Calculations on rhombohedral Dy6 O12 Re1 (#148) with r2SCAN yield an E_form of -3.50 eV per atom.
With r2SCAN, we obtain for triclinic Ag2 Li1 S3 Sb1 Se1 (#1) an E_form of -0.44 eV per atom.
With r2SCAN, we obtain for Sr4Zr3O10 (Pbca) an E_form of -3.52 eV per atom.
Calculations on Fe4CoNi (P4/mmm) with r2SCAN yield an E_form of -0.09 eV per atom.